First-principles data

DFT (r2SCAN) run on Mn3Co (P4/mmm) finished: bulk modulus B0 = 110 GPa
DFT (r2SCAN) run on La3Mg7Ag4 (C2/m) finished: bulk modulus B0 = 49 GPa
r²SCAN+rVV10 run on SrAg2SnSeS3 (P1) finished: bulk modulus B0 = 44 GPa
DFT (r2SCAN) run on Ho2Fe17C3 (R-3m) finished: bulk modulus B0 = 155 GPa
DFT (r2SCAN) run on Y8As3PS3 (R-3m) finished: bulk modulus B0 = 80 GPa
r²SCAN+U run on Sm3FeO6 (Cmc21) finished: bulk modulus B0 = 143 GPa
DFT (r2SCAN) run on Sc4RhPt2 (R-3m) finished: bulk modulus B0 = 122 GPa
DFT (r2SCAN) run on Ti2CoIr2PdAl2 (P-4m2) finished: bulk modulus B0 = 209 GPa
DFT (r2SCAN) run on ZnScCrS4 (Imma) finished: bulk modulus B0 = 86 GPa
r²SCAN+rVV10 run on K2Sc2NpSe6 (C2/m) finished: bulk modulus B0 = 35 GPa
DFT (r2SCAN) run on Li5Ni3N3 (P-62m) finished: bulk modulus B0 = 83 GPa
DFT (r2SCAN) run on Sc2AlSnC (P4/mmm) finished: bulk modulus B0 = 110 GPa